An F atom (bonded to W, and to Hf of the surface; F-W 1.96 Å, F-surface Hf 2.36 Å) of intact adsorbed WF6 on clean (001)-oriented monoclinic HfO2 surface (θ = 0.95 nm⁻²) was studied in HSE06 ΔSCF on r²SCAN+rVV10 geometries (remark: not checked against measurements; the surface is metastable, as it has a lower form; at best metastable, as a reacted form is lower; a bond of the surface opens), where its core-level F 1s binding-energy shift (relative to F bonded to W in gaseous WF6) equals -1.72 eV.
An F atom (bonded to Si of the surface; one of 3 alike) of reacted NF3 (split into N (on Si) and 3 × F (on Si)) on F-terminated Si(100)-(2×1) (one F per dimer atom) (θ = 0.85 nm⁻²) was studied in r²SCAN ΔSCF on r²SCAN+rVV10 geometries (remark: not checked against measurements; other products may be lower), where its core-level F 1s binding-energy shift (relative to F bonded to N in gaseous NF3) equals -1.71 eV, its initial-state part of the F 1s shift (relative to F bonded to N in gaseous NF3) equals -0.74 eV and its final-state (screening) part of the F 1s shift (relative to F bonded to N in gaseous NF3) equals -0.97 eV.
Within HSE06 ΔSCF on r²SCAN+rVV10 geometries, an F atom (in C5H2F6O2; bonded to C; one of 6 alike) of reacted hexafluoroacetylacetone (enol) (inserted into a surface Ge-Si bond) on (100) surface of Si0.5Ge0.5 with each dimer capped by OH at silicon and H at germanium, the groups alternating sides along the row (θ = 0.82 nm⁻²) (remark: not checked against measurements; one random arrangement of the alloy; other products may be lower) is found to have a core-level F 1s binding-energy shift (relative to F bonded to C in gaseous Hhfac, a mean over 6 such atoms) of -2.12 eV.
Within PBEsol ΔSCF on r²SCAN+rVV10 geometries, an F atom (bonded to Al of the surface) of reacted WF6 (split into F5W (on Al and O) and F (on Al)) on bare non-crystalline Al2O3 (θ = 0.90 nm⁻²) (remark: not checked against measurements; one small patch, and a learned potential made the glass; other products may be lower) is found to have a core-level F 1s binding-energy shift (relative to F bonded to W in gaseous WF6) of -2.83 eV.